## amorphous In-Ga-Zn oxide (In:Ga:Zn = 2:3:1), 102 O atoms, defect-free, quenched sample 5
r²SCAN results
remark: not checked against measurements; a learned potential made the glass
initial-state O 1s core-level shift (CLS) averaged over the 4 sites bonded to 1 In, 1 Ga and 2 Zn and referenced to the mean binding energy of all O sites: 0.18 eV

## amorphous indium-gallium oxide (1:1 In:Ga), 21 O atoms (those within 4 Å of the defect) at an O vacancy with one H 4.3 Å away (charge -1; as H on metal; the missing O was bonded to 1 In and 2 Ga; the metals nearest to the vacant site are Ga at 1.6 Å, Ga at 1.7 Å, In at 1.8 Å, Ga at 2.7 Å and Ga at 4.2 Å)
r²SCAN results
remark: not checked against measurements; a learned potential made the glass; metals trap two of the electrons, and in HSE06 such forms are almost never as stable as charge +1; without the cell's charged background, about 0.2 eV higher per unit of positive charge
site-averaged initial-state O 1s CLBE shift relative to the same sites without the defect: 0.00 eV

## amorphous InGaZnO4 (cooled at 3 K/ps), 11 non-hydroxyl O atoms (those within 4 Å of the defect) at interstitial H (charge +1; as a hydroxyl; nearest metals Ga at 2.4 Å, Zn at 2.5 Å, In at 2.6 Å, In at 3.1 Å and Zn at 3.1 Å)
r²SCAN results
remark: not checked against measurements; a learned potential made the glass; without the cell's charged background, about 0.2 eV higher per unit of positive charge
site-averaged initial-state O 1s CLBE shift relative to the same sites without the defect: 0.18 eV

## amorphous gallium-zinc oxide (5:1 Ga:Zn), 14 non-hydroxyl O atoms (those within 4 Å of the defect) at interstitial H (charge -1; as a hydroxyl; nearest metals Ga at 2.3 Å, Ga at 2.6 Å, Ga at 2.7 Å, Zn at 3.0 Å and Ga at 3.2 Å)
r²SCAN results
remark: not checked against measurements; a learned potential made the glass; metals trap two of the electrons; includes a lasting rearrangement of the glass; without the cell's charged background, about 0.2 eV higher per unit of positive charge
site-averaged initial-state O 1s CLBE shift relative to the same sites without the defect: -0.10 eV

## amorphous Ga-Zn oxide (Ga:Zn = 1:1), 13 O atoms (those within 4 Å of the defect) at an O vacancy (charge +2; the missing O was bonded to 1 Ga and 2 Zn; nearest metals Zn at 2.5 Å, Zn at 2.5 Å, Ga at 2.8 Å, Ga at 3.1 Å and Ga at 3.4 Å)
r²SCAN results
remark: not checked against measurements; a learned potential made the glass; includes a lasting rearrangement of the glass; without the cell's charged background, about 0.2 eV higher per unit of positive charge
site-averaged initial-state O 1s CLBE shift relative to the same sites without the defect: -0.05 eV

## In-Ga-Zn oxide (amorphous, 4:1:1 metal atomic ratio), 11 O atoms (those within 4 Å of the defect) at an O vacancy holding one H (charge +1; as H on metal; the missing O was bonded to 3 In; nearest metals In at 2.1 Å, In at 2.2 Å, In at 2.2 Å, In at 3.0 Å and In at 3.5 Å)
r²SCAN results
remark: not checked against measurements; a learned potential made the glass; without the cell's charged background, about 0.2 eV higher per unit of positive charge
site-averaged initial-state O 1s CLBE shift relative to the same sites without the defect: 0.21 eV

## In-Ga-Zn oxide (amorphous, 3:1:2 metal atomic ratio), 15 O atoms (those within 4 Å of the defect) at an O vacancy holding one H (charge -1; as H on metal; the missing O was bonded to 1 In and 3 Zn; nearest metals Zn at 1.7 Å, Zn at 1.9 Å, In at 2.0 Å, Zn at 2.1 Å and Zn at 3.3 Å)
r²SCAN results
remark: not checked against measurements; a learned potential made the glass; it may ionize in a larger cell; metals trap two of the electrons, and in HSE06 such forms are almost never as stable as charge +1; without the cell's charged background, about 0.2 eV higher per unit of positive charge
site-averaged initial-state O 1s CLBE shift relative to the same sites without the defect: 0.04 eV

## amorphous indium-gallium oxide (1:2 In:Ga), 12 O atoms (those within 4 Å of the defect) at an O vacancy (charge 0; the missing O was bonded to 1 In and 2 Ga; nearest metals Ga at 1.2 Å, In at 2.2 Å, Ga at 2.6 Å, Ga at 2.8 Å and Ga at 3.5 Å)
r²SCAN results
remark: not checked against measurements; a learned potential made the glass
site-averaged initial-state O 1s CLBE shift relative to the same sites without the defect: 0.05 eV

## In-Ga-Zn oxide (amorphous, 1:4:1 metal atomic ratio), 13 non-hydroxyl O atoms (those within 4 Å of the defect) at interstitial H (charge -1; as a hydroxyl; nearest metals Ga at 2.4 Å, Ga at 2.7 Å, In at 2.8 Å, In at 3.0 Å and Ga at 3.1 Å)
r²SCAN results
remark: not checked against measurements; a learned potential made the glass; metals trap two of the electrons, and in HSE06 such forms are almost never as stable as charge +1; without the cell's charged background, about 0.2 eV higher per unit of positive charge
site-averaged initial-state O 1s CLBE shift relative to the same sites without the defect: -0.12 eV

## In-Ga-Zn oxide (amorphous, 1:3:2 metal atomic ratio), 12 O atoms (those within 4 Å of the defect) at an O vacancy holding one H (charge +1; as H on metal; the missing O was bonded to 2 In and 1 Ga; nearest metals In at 1.9 Å, In at 2.1 Å, Ga at 2.8 Å, Zn at 3.3 Å and Ga at 3.4 Å)
r²SCAN results
remark: not checked against measurements; a learned potential made the glass; without the cell's charged background, about 0.2 eV higher per unit of positive charge
site-averaged initial-state O 1s CLBE shift relative to the same sites without the defect: 0.13 eV

## In-Ga-Zn oxide (amorphous, 3:2:1 metal atomic ratio), 13 O atoms (those within 4 Å of the defect) at an O vacancy holding one H (charge +1; as H on metal; the missing O was bonded to 3 In; nearest metals In at 2.0 Å, In at 2.5 Å, In at 3.2 Å, In at 3.3 Å and Ga at 3.5 Å)
r²SCAN results
remark: not checked against measurements; a learned potential made the glass; without the cell's charged background, about 0.2 eV higher per unit of positive charge
site-averaged initial-state O 1s CLBE shift relative to the same sites without the defect: 0.10 eV

## amorphous gallium-zinc oxide (1:5 Ga:Zn), 12 O atoms (those within 4 Å of the defect) at an O vacancy (charge +2; the missing O was bonded to 4 Zn; nearest metals Zn at 1.6 Å, Zn at 1.9 Å, Zn at 2.2 Å, Zn at 2.5 Å and Zn at 3.1 Å)
r²SCAN results
remark: not checked against measurements; a learned potential made the glass; includes a lasting rearrangement of the glass; without the cell's charged background, about 0.2 eV higher per unit of positive charge
site-averaged initial-state O 1s CLBE shift relative to the same sites without the defect: -0.09 eV

## amorphous indium-zinc oxide (2:1 In:Zn), 18 O atoms (those within 4 Å of the defect) at an O vacancy with one H 2.8 Å away (charge -1; as H on metal; the missing O was bonded to 3 In; the metals nearest to the vacant site are In at 1.4 Å, Zn at 2.0 Å, Zn at 2.4 Å, In at 2.5 Å and Zn at 3.2 Å)
r²SCAN results
remark: not checked against measurements; a learned potential made the glass; the structure isn't a minimum in HSE06; it may ionize in a larger cell; metals trap two of the electrons, and in HSE06 such forms are almost never as stable as charge +1; without the cell's charged background, about 0.2 eV higher per unit of positive charge
site-averaged initial-state O 1s CLBE shift relative to the same sites without the defect: -0.04 eV

## amorphous indium-gallium oxide (1:5 In:Ga), 13 O atoms (those within 4 Å of the defect) at an O vacancy (charge +2; the missing O was bonded to 3 Ga; nearest metals Ga at 1.4 Å, Ga at 2.2 Å, Ga at 2.4 Å, Ga at 3.4 Å and Ga at 3.5 Å)
r²SCAN results
remark: not checked against measurements; a learned potential made the glass; the structure isn't a minimum in HSE06; includes a lasting rearrangement of the glass; without the cell's charged background, about 0.2 eV higher per unit of positive charge
site-averaged initial-state O 1s CLBE shift relative to the same sites without the defect: 0.32 eV

## amorphous In-Ga-Zn oxide (In:Ga:Zn = 1:2:1), 15 O atoms (those within 4 Å of the defect) at an O vacancy holding two H (charge 0; as two H on metals; the missing O was bonded to 2 Ga and 1 Zn; nearest metals Zn at 1.7 Å, Ga at 1.9 Å, Ga at 2.1 Å, Ga at 3.1 Å and Zn at 3.3 Å)
r²SCAN results
remark: not checked against measurements; a learned potential made the glass
site-averaged initial-state O 1s CLBE shift relative to the same sites without the defect: 0.02 eV

## amorphous In-Zn oxide (In:Zn = 1:1), 11 O atoms (those within 4 Å of the defect) at an O vacancy (charge 0; the missing O was bonded to 1 In and 2 Zn; nearest metals Zn at 1.7 Å, In at 1.8 Å, Zn at 2.3 Å, Zn at 3.4 Å and Zn at 3.5 Å)
r²SCAN results
remark: not checked against measurements; a learned potential made the glass; the structure isn't a minimum in HSE06
site-averaged initial-state O 1s CLBE shift relative to the same sites without the defect: 0.00 eV

## amorphous gallium-zinc oxide (2:1 Ga:Zn), 12 non-hydroxyl O atoms (those within 4 Å of the defect) at interstitial H (charge -1; as a hydroxyl; nearest metals Zn at 2.3 Å, Ga at 2.4 Å, Ga at 2.5 Å, Ga at 2.7 Å and Ga at 2.8 Å)
r²SCAN results
remark: not checked against measurements; a learned potential made the glass; metals trap two of the electrons; includes a lasting rearrangement of the glass; without the cell's charged background, about 0.2 eV higher per unit of positive charge
site-averaged initial-state O 1s CLBE shift relative to the same sites without the defect: 0.09 eV

## amorphous indium-zinc oxide (1:2 In:Zn), 13 O atoms (those within 4 Å of the defect) at an O vacancy holding one H (charge -1; as H on metal; the missing O was bonded to 2 In and 2 Zn; nearest metals Zn at 1.9 Å, In at 2.1 Å, Zn at 2.4 Å, In at 2.5 Å and Zn at 2.9 Å)
r²SCAN results
remark: not checked against measurements; a learned potential made the glass; it may ionize in a larger cell; metals trap two of the electrons, and in HSE06 such forms are almost never as stable as charge +1; includes a lasting rearrangement of the glass; without the cell's charged background, about 0.2 eV higher per unit of positive charge
site-averaged initial-state O 1s CLBE shift relative to the same sites without the defect: 0.00 eV

## amorphous In-Zn oxide (In:Zn = 1:3), 10 O atoms (those within 4 Å of the defect) at an O vacancy (charge +2; the missing O was bonded to 1 In and 4 Zn; nearest metals Zn at 2.0 Å, Zn at 2.1 Å, Zn at 2.3 Å, In at 2.4 Å and Zn at 3.0 Å)
r²SCAN results
remark: not checked against measurements; a learned potential made the glass; includes a lasting rearrangement of the glass; without the cell's charged background, about 0.2 eV higher per unit of positive charge
site-averaged initial-state O 1s CLBE shift relative to the same sites without the defect: 0.07 eV

## In-Ga-Zn oxide (amorphous, 1:1:2 metal atomic ratio), 17 O atoms (those within 4 Å of the defect) at an O vacancy with one H 3.1 Å away (charge -1; as H on metal; the missing O was bonded to 1 In, 1 Ga and 2 Zn; the metals nearest to the vacant site are In at 1.7 Å, In at 2.1 Å, Zn at 2.2 Å, Ga at 2.7 Å and Zn at 3.2 Å)
r²SCAN results
remark: not checked against measurements; a learned potential made the glass; metals trap two of the electrons, and in HSE06 such forms are almost never as stable as charge +1; includes a lasting rearrangement of the glass; without the cell's charged background, about 0.2 eV higher per unit of positive charge
site-averaged initial-state O 1s CLBE shift relative to the same sites without the defect: -0.04 eV

## amorphous gallium-zinc oxide (1:2 Ga:Zn), 13 O atoms (those within 4 Å of the defect) at an O vacancy holding one H (charge -1; as H on metal; the missing O was bonded to 1 Ga and 3 Zn; nearest metals Zn at 1.7 Å, Ga at 1.9 Å, Zn at 1.9 Å, Zn at 2.0 Å and Zn at 3.5 Å)
r²SCAN results
remark: not checked against measurements; a learned potential made the glass; it may ionize in a larger cell; metals trap two of the electrons, and in HSE06 such forms are almost never as stable as charge +1; without the cell's charged background, about 0.2 eV higher per unit of positive charge
site-averaged initial-state O 1s CLBE shift relative to the same sites without the defect: -0.14 eV

## amorphous form of In<sub>2</sub>O<sub>3</sub>, 17 non-hydroxyl O atoms (those within 4 Å of the defect) at two interstitial H from a split H2 (charge 0; as one H on metal and a hydroxyl; the metals nearest to either H are In at 1.7 Å, In at 2.7 Å, In at 2.8 Å, In at 2.9 Å and In at 3.2 Å)
r²SCAN results
remark: not checked against measurements; a learned potential made the glass; includes a lasting rearrangement of the glass
site-averaged initial-state O 1s CLBE shift relative to the same sites without the defect: -0.01 eV

## In-Ga-Zn oxide (amorphous, 2:1:3 metal atomic ratio), 10 non-hydroxyl O atoms (those within 4 Å of the defect) at interstitial H (charge +1; as a hydroxyl; nearest metals Zn at 2.3 Å, Zn at 2.5 Å, Zn at 2.5 Å, Zn at 2.6 Å and Ga at 2.8 Å)
r²SCAN results
remark: not checked against measurements; a learned potential made the glass; without the cell's charged background, about 0.2 eV higher per unit of positive charge
site-averaged initial-state O 1s CLBE shift relative to the same sites without the defect: 0.13 eV